First-principles data

Rb2Hg7 (P-3m1)
functional: r2SCAN meta-GGA
shortest Hg–Hg distance: 3.08 Å
Rb–Hg nearest-neighbor distance: 3.72 Å